First-principles data

Q: What does DFT (PBEsol) give for the (110) surface of VW8 in I4/mmm (13.3 Å film)?
A: The surface energy per unit area is 3.49 J/m^2.

Task: estimate the DFT (PBEsol) result for the (100) tetragonal Cs4RuO4 surface in I4/m, No. 87 (4.3-Å-thick slab) (remark: not the ground state).
Answer: surface energy per unit area 0.32 J/m^2

Task: estimate the HSEsol result for the (101) surface of Pd4AuCu in P4/mmm (10.7 Å film) (remark: doubtful: it includes the strain energy of another functional's geometry).
Answer: surface energy per unit area 1.70 J/m^2

Task: estimate the DFT-LDA result for the (010) monoclinic CdZn3S2Se2 surface in Cm, No. 8 (9.9-Å-thick slab) (remark: doubtful: it includes the strain energy of another functional's geometry).
Answer: surface energy per unit area 0.61 J/m^2

Q: What does r2SCAN+SOC give for the (10-10) trigonal Y2ZrRh3 surface in P-3m1, No. 164 (12.2-Å-thick slab) (remark: doubtful: it includes the strain energy of another functional's geometry)?
A: The surface energy per unit area is 1.39 J/m^2.

Task: estimate the DFT (PBEsol) result for the (10-10) hexagonal Sc6RuP2 surface in P-62m, No. 189 (6.2-Å-thick slab).
Answer: surface energy per unit area 1.17 J/m^2

Q: What does r2SCAN+SOC give for the (001) surface of AgIn4 in I4/m (7.3 Å film) (remark: doubtful: the cell's symmetry or starting geometry may have kept it from a lower structure)?
A: The surface energy per unit area is 0.31 J/m^2.

Q: What does MS-B86bl give for the (11-20) trigonal BaGaSnH surface in P3m1, No. 156 (11.3-Å-thick slab) (remark: doubtful: it includes the strain energy of another functional's geometry)?
A: The surface energy per unit area is 0.59 J/m^2.

Q: What does PET-OMat-S (machine-learned potential) give for the (110) tetragonal SrAu2Ge2 surface in P4/nmm, No. 129 (8.9-Å-thick slab)?
A: The surface energy per unit area is 0.64 J/m^2.

Q: What does DFT (PBEsol) give for the (100) tetragonal BaAl2S4 surface in P4/nbm, No. 125 (11.5-Å-thick slab)?
A: The surface energy per unit area is 0.26 J/m^2.

Task: estimate the HSE12 result for the (100) tetragonal SrMgAu5 surface in I-4m2, No. 119 (14.3-Å-thick slab) (remark: doubtful: it includes the strain energy of another functional's geometry).
Answer: surface energy per unit area 0.88 J/m^2

Q: What does hybrid DFT (HSE06) give for the (10-10) hexagonal Zr6GaBi2 surface in P-62m, No. 189 (13.3-Å-thick slab) (remark: doubtful: it includes the strain energy of another functional's geometry)?
A: The surface energy per unit area is 1.52 J/m^2.

Task: estimate the DFT (r2SCAN) result for the (110) monoclinic Mn2Ag2AsS6 surface in C2/m, No. 12 (10.1-Å-thick slab) (remark: not the ground state; doubtful: it includes the strain energy of another functional's geometry).
Answer: surface energy per unit area 0.27 J/m^2

Q: What does DFT (PBEsol) give for the (010) monoclinic LaYS3 surface in P21/m, No. 11 (11.9-Å-thick slab)?
A: The surface energy per unit area is 0.90 J/m^2.

Task: estimate the optB88-vdW result for the (100) tetragonal Ir2Pt surface in I4/mmm, No. 139 (6.8-Å-thick slab) (remark: doubtful: it includes the strain energy of another functional's geometry).
Answer: surface energy per unit area 2.78 J/m^2

Q: What does DFT (PBEsol) give for the (101) tetragonal Ca2MgCu4 surface in I4/mcm, No. 140 (9.0-Å-thick slab)?
A: The surface energy per unit area is 0.96 J/m^2.

Q: What does rVV10 give for the (110) tetragonal Mg2Rh surface in I4/mmm, No. 139 (4.5-Å-thick slab) (remark: doubtful: it includes the strain energy of another functional's geometry)?
A: The surface energy per unit area is 1.35 J/m^2.

Q: What does hybrid DFT (HSE06) give for the (110) tetragonal CaScSe2 surface in P4/mmm, No. 123 (8.4-Å-thick slab) (remark: doubtful: it includes the strain energy of another functional's geometry)?
A: The surface energy per unit area is 0.35 J/m^2.

Q: What does DFT (PBEsol) give for the (010) monoclinic AgCuNiSn surface in P21/m, No. 11 (8.6-Å-thick slab)?
A: The surface energy per unit area is 1.11 J/m^2.

Q: What does HISS+SOC give for the (10-10) hexagonal Mg3Y3Pt2Al surface in P-62m, No. 189 (12.9-Å-thick slab) (remark: doubtful: it includes the strain energy of another functional's geometry)?
A: The surface energy per unit area is 1.26 J/m^2.

Task: estimate the DFT (r2SCAN) result for the (10-10) hexagonal ZrTa2 surface in P63/mmc, No. 194 (9.6-Å-thick slab).
Answer: surface energy per unit area 2.08 J/m^2

Task: estimate the HISS result for the (110) cubic MgHfCuZn surface in F-43m, No. 216 (4.5-Å-thick slab) (remark: doubtful: it includes the strain energy of another functional's geometry).
Answer: surface energy per unit area 1.36 J/m^2

Q: What does DFT (PBEsol) give for the (11-20) rhombohedral Sc4Au2CuGa surface in R-3m, No. 166 (11.7-Å-thick slab)?
A: The surface energy per unit area is 1.31 J/m^2.

Task: estimate the PET-MAD-S 1.6 (machine-learned potential) result for the (11-20) hexagonal ScS surface in P63/mmc, No. 194 (5.4-Å-thick slab).
Answer: surface energy per unit area 1.25 J/m^2

Task: estimate the DFT (r2SCAN) result for the (010) monoclinic Ga3AlN2As2 surface in Cm, No. 8 (8.9-Å-thick slab).
Answer: surface energy per unit area 0.01 J/m^2

Q: What does DFT (r2SCAN) give for the (110) surface of FePtCu2 in P4mm (5.7 Å film) (remark: doubtful: it includes the strain energy of another functional's geometry)?
A: The surface energy per unit area is 1.94 J/m^2.

Task: estimate the PBEsol+SOC result for the (100) tetragonal UCoP2 surface in P4/nmm, No. 129 (7.3-Å-thick slab) (remark: doubtful).
Answer: surface energy per unit area 1.75 J/m^2

Q: What does r2SCAN+D4 give for the (11-20) surface of SrLaZn2Si2 in P-3m1 (4.2 Å film)?
A: The surface energy per unit area is 1.23 J/m^2.

Q: What does DFT (PBEsol) give for the (110) tetragonal Cr5Ir surface in P4/mmm, No. 123 (4.0-Å-thick slab) (remark: doubtful)?
A: The surface energy per unit area is 3.12 J/m^2.

Task: estimate the PET-OMat-S (machine-learned potential) result for the (100) monoclinic MnNi4Ge surface in C2/m, No. 12 (7.5-Å-thick slab).
Answer: surface energy per unit area 2.18 J/m^2

Q: What does EAM (force field) give for the (110) tetragonal TiTa2Mo3 surface in P4/mmm, No. 123 (4.5-Å-thick slab)?
A: The surface energy per unit area is 1.98 J/m^2.

Task: estimate the DFT (r2SCAN) result for the (100) triclinic BaI4 surface in P-1, No. 2 (11.5-Å-thick slab).
Answer: surface energy per unit area 0.15 J/m^2